Computed values

With PBEsol, quasi-harmonic to first order, we obtain for Th₃SiC (space group Cmcm) a mean linear thermal expansivity at 300 K calculated with the PBEsol functional of 7.3 ppm/K, an average linear thermal expansion coefficient from 300 to 1000 K calculated with PBEsol of 7.9 ppm/K and an average Grüneisen parameter at 300 K (PBEsol) of 1.18.

Calculations on Hf₂Al₃ (space group Fdd2) with PBEsol, quasi-harmonic to first order yield a mean linear thermal expansivity at 300 K calculated with the PBEsol functional of 9.1 ppm/K, an average linear thermal expansion coefficient from 300 to 1000 K calculated with PBEsol of 9.8 ppm/K, an average Grüneisen parameter at 300 K (PBEsol) of 1.50 and a thermal pressure coefficient αK_T at 300 K (PBEsol) of 3.20 MPa/K.

Calculations on BaTaNbO₆ (space group P3̄) with PBEsol, quasi-harmonic to first order yield a mean linear thermal expansivity at 300 K calculated with the PBEsol functional of 5.7 ppm/K, an average linear thermal expansion coefficient from 300 to 1000 K calculated with PBEsol of 6.7 ppm/K, an average Grüneisen parameter at 300 K (PBEsol) of 0.66 and a thermal pressure coefficient αK_T at 300 K (PBEsol) of 1.36 MPa/K.

Calculations on YNiAl₂ (space group Cmcm) with PBEsol, quasi-harmonic to first order yield a mean linear thermal expansivity at 300 K calculated with the PBEsol functional of 9.7 ppm/K, an average linear thermal expansion coefficient from 300 to 1000 K calculated with PBEsol of 10.3 ppm/K, an average Grüneisen parameter at 300 K (PBEsol) of 1.25 and a thermal pressure coefficient αK_T at 300 K (PBEsol) of 2.75 MPa/K.

With PBEsol, quasi-harmonic to first order, we obtain for ZnGa₃As₄ (space group P4̄3m) a mean linear thermal expansivity at 300 K calculated with the PBEsol functional of 6.9 ppm/K, an average linear thermal expansion coefficient from 300 to 1000 K calculated with PBEsol of 7.6 ppm/K, an average Grüneisen parameter at 300 K (PBEsol) of 0.78 and a thermal pressure coefficient αK_T at 300 K (PBEsol) of 1.37 MPa/K.

Calculations on Na₃TmHg₂Pb₂ (space group Pn3̄m) with PBEsol, quasi-harmonic to first order yield a mean linear thermal expansivity at 300 K calculated with the PBEsol functional of 24.8 ppm/K, an average Grüneisen parameter at 300 K (PBEsol) of 1.70 and a thermal pressure coefficient αK_T at 300 K (PBEsol) of 2.80 MPa/K.

Calculations on ThB4 (space group P4/mbm) with PBEsol, quasi-harmonic to first order yield a mean linear thermal expansivity at 300 K calculated with the PBEsol functional of 5.0 ppm/K, an average linear thermal expansion coefficient from 300 to 1000 K calculated with PBEsol of 6.8 ppm/K, an average Grüneisen parameter at 300 K (PBEsol) of 1.29 and a thermal pressure coefficient αK_T at 300 K (PBEsol) of 3.06 MPa/K.

With PBEsol, quasi-harmonic to first order, we obtain for Cu₂Si₃P₅ (space group C2) a mean linear thermal expansivity at 300 K calculated with the PBEsol functional of 4.7 ppm/K, an average linear thermal expansion coefficient from 300 to 1000 K calculated with PBEsol of 5.9 ppm/K, an average Grüneisen parameter at 300 K (PBEsol) of 0.71 and a thermal pressure coefficient αK_T at 300 K (PBEsol) of 1.41 MPa/K.

Calculations on YCuSi (space group P6₃/mmc) with PBEsol, quasi-harmonic to first order yield a mean linear thermal expansivity at 300 K calculated with the PBEsol functional of 8.9 ppm/K, an average linear thermal expansion coefficient from 300 to 1000 K calculated with PBEsol of 9.6 ppm/K and an average Grüneisen parameter at 300 K (PBEsol) of 1.19.

With PBEsol, quasi-harmonic to first order, we obtain for hexagonal zirconium(II) oxide (space group P6̄2m) a mean linear thermal expansivity at 300 K calculated with the PBEsol functional of 6.5 ppm/K, an average linear thermal expansion coefficient from 300 to 1000 K calculated with PBEsol of 7.7 ppm/K and an average Grüneisen parameter at 300 K (PBEsol) of 1.55.

Calculations on LaNiGe (space group P2₁3) with PBEsol, quasi-harmonic to first order yield a mean linear thermal expansivity at 300 K calculated with the PBEsol functional of 9.0 ppm/K, an average linear thermal expansion coefficient from 300 to 1000 K calculated with PBEsol of 9.4 ppm/K, an average Grüneisen parameter at 300 K (PBEsol) of 1.27 and a thermal pressure coefficient αK_T at 300 K (PBEsol) of 2.52 MPa/K.

Calculations on nickel monohydride (space group Fm3̄m) with PBEsol, quasi-harmonic to first order yield a mean linear thermal expansivity at 300 K calculated with the PBEsol functional of 17.9 ppm/K and an average Grüneisen parameter at 300 K (PBEsol) of 2.40.

Calculations on Zn2Al (space group Cmmm) with PBEsol, quasi-harmonic to first order yield a mean linear thermal expansivity at 300 K calculated with the PBEsol functional of 24.0 ppm/K and an average Grüneisen parameter at 300 K (PBEsol) of 2.27.

Calculations on SrOsSi₃ (space group I4mm) with PBEsol, quasi-harmonic to first order yield a mean linear thermal expansivity at 300 K calculated with the PBEsol functional of 10.9 ppm/K, an average linear thermal expansion coefficient from 300 to 1000 K calculated with PBEsol of 11.8 ppm/K, an average Grüneisen parameter at 300 K (PBEsol) of 1.63 and a thermal pressure coefficient αK_T at 300 K (PBEsol) of 3.43 MPa/K.

With PBEsol, quasi-harmonic to first order, we obtain for La3Tl4Ge (space group I4/mcm) a mean linear thermal expansivity at 300 K calculated with the PBEsol functional of 15.4 ppm/K, an average linear thermal expansion coefficient from 300 to 1000 K calculated with PBEsol of 15.8 ppm/K, an average Grüneisen parameter at 300 K (PBEsol) of 1.81 and a thermal pressure coefficient αK_T at 300 K (PBEsol) of 2.67 MPa/K.

Calculations on Li₂NiPb (space group F4̄3m) with PBEsol, quasi-harmonic to first order yield a mean linear thermal expansivity at 300 K calculated with the PBEsol functional of 21.5 ppm/K, an average Grüneisen parameter at 300 K (PBEsol) of 1.57 and a thermal pressure coefficient αK_T at 300 K (PBEsol) of 3.89 MPa/K.

Calculations on ZrGeSb (space group P4/nmm) with PBEsol, quasi-harmonic to first order yield a mean linear thermal expansivity at 300 K calculated with the PBEsol functional of 10.3 ppm/K, an average linear thermal expansion coefficient from 300 to 1000 K calculated with PBEsol of 10.7 ppm/K, an average Grüneisen parameter at 300 K (PBEsol) of 1.71 and a thermal pressure coefficient αK_T at 300 K (PBEsol) of 3.31 MPa/K.

With PBEsol, quasi-harmonic to first order, we obtain for C14 MgIr₂ a mean linear thermal expansivity at 300 K calculated with the PBEsol functional of 7.1 ppm/K, an average linear thermal expansion coefficient from 300 to 1000 K calculated with PBEsol of 7.5 ppm/K, an average Grüneisen parameter at 300 K (PBEsol) of 1.83 and a thermal pressure coefficient αK_T at 300 K (PBEsol) of 4.56 MPa/K.

Calculations on PaTaMo₂ (space group Fm3̄m) with PBEsol, quasi-harmonic to first order yield a mean linear thermal expansivity at 300 K calculated with the PBEsol functional of 7.9 ppm/K, an average linear thermal expansion coefficient from 300 to 1000 K calculated with PBEsol of 8.3 ppm/K and an average Grüneisen parameter at 300 K (PBEsol) of 2.00.

Calculations on YB₂C₂ (space group P4/mbm) with PBEsol, quasi-harmonic to first order yield a mean linear thermal expansivity at 300 K calculated with the PBEsol functional of 6.1 ppm/K, an average linear thermal expansion coefficient from 300 to 1000 K calculated with PBEsol of 7.7 ppm/K, an average Grüneisen parameter at 300 K (PBEsol) of 1.21, a thermal pressure coefficient αK_T at 300 K (PBEsol) of 2.88 MPa/K, an α_a at 300 K (PBEsol) of 1.5 ppm/K and a PBEsol linear thermal expansion coefficient along the b axis at 300 K of 1.5 ppm/K.

Calculations on AuCu3-type YIn3 (space group Pm-3m) with PBEsol, quasi-harmonic to first order yield a mean linear thermal expansivity at 300 K calculated with the PBEsol functional of 17.7 ppm/K, an average linear thermal expansion coefficient from 300 to 1000 K calculated with PBEsol of 18.1 ppm/K, an average Grüneisen parameter at 300 K (PBEsol) of 1.91 and a thermal pressure coefficient αK_T at 300 K (PBEsol) of 3.28 MPa/K. Measurements on YIn3 (Pm-3m) find a linear thermal expansion coefficient of 18.2 10⁻⁶/K (293 K, X-ray diffraction).

Calculations on Mo₆Be₂C₇ (space group R3m) with PBEsol, quasi-harmonic to first order yield a mean linear thermal expansivity at 300 K calculated with the PBEsol functional of 4.2 ppm/K, an average linear thermal expansion coefficient from 300 to 1000 K calculated with PBEsol of 5.8 ppm/K, an average Grüneisen parameter at 300 K (PBEsol) of 1.48 and a thermal pressure coefficient αK_T at 300 K (PBEsol) of 4.18 MPa/K.

With PBEsol, quasi-harmonic to first order, we obtain for Lu₂NiBeB₈ (space group Amm2) a mean linear thermal expansivity at 300 K calculated with the PBEsol functional of 7.6 ppm/K, an average linear thermal expansion coefficient from 300 to 1000 K calculated with PBEsol of 9.7 ppm/K, an average Grüneisen parameter at 300 K (PBEsol) of 1.47 and a thermal pressure coefficient αK_T at 300 K (PBEsol) of 4.47 MPa/K.

Calculations on rubidium hexaboride (space group Pm3̄m) with PBEsol, quasi-harmonic to first order yield a mean linear thermal expansivity at 300 K calculated with the PBEsol functional of 5.2 ppm/K, an average linear thermal expansion coefficient from 300 to 1000 K calculated with PBEsol of 7.6 ppm/K and an average Grüneisen parameter at 300 K (PBEsol) of 0.90.